the aqueous cleavage of the Si-O bond of Si(OSiH3)3-OH (a cluster model of SiO2) by H2PO4⁻, 3 further explicit waters, etchant at 1 mol/L, associative path | ωB97M-V/SMD//B3LYP-D4 (remark: this method missed its lab check; the change with temperature is unreliable) | maximum Gibbs energy rise from the reactants or any minimum to a later transition state at 80 °C: 64.0 kJ/mol | base-10 logarithm of the per-bond Eyring rate in s⁻¹ at 80 °C and an etchant concentration of 1 mol L⁻¹: 3.4 | maximum Gibbs energy rise from the reactants or any minimum to a later transition state at 160 °C: 81.1 kJ/mol | base-10 logarithm of the per-bond Eyring rate in s⁻¹ at 160 °C and an etchant concentration of 1 mol L⁻¹: 3.2
neutral aqueous hydrolysis of GaCl$_2$(H$_2$O)–SbH$_2$ (a cluster mimicking GaSb) at the Ga–Sb bond, hydrolyzed in pure water, 3 more waters included explicitly | ωB97M-V/SMD//B3LYP-D4 (remark: this method missed its lab check; the change with temperature is unreliable; the metal has fewer neighbors than in many solids, so may react far more easily than its film; the metal may hold too few waters; ωB97M-V's barriers on metals are below measured ones) | maximum Gibbs energy rise from the reactants or any minimum to a later transition state at 80 °C: 102.8 kJ/mol | log10 of the per-bond transition state theory rate in s⁻¹ at 80 °C in pure H2O: -2.3 | maximum Gibbs energy rise from the reactants or any minimum to a later transition state at 160 °C: 116.7 kJ/mol | log10 of the per-bond transition state theory rate in s⁻¹ at 160 °C in pure H2O: -1.1